First-principles data

Neutral v_Rh in half-Heusler HfRhAs in F-43m (24-atom supercell, referenced to the pure elements) was studied in TM, where its defect formation enthalpy ΔH_f equals 2.3 eV.